[r²SCAN+rVV10] NbHfS4 (P-3m1, #164): N(E) within ~0.4 eV of E_F = 0.342 states/eV per atom
[hybrid DFT (HSE06)] In2Au4SbBi (Fmmm, #69): N(E) within ~0.4 eV of E_F = 0.310 states/eV per atom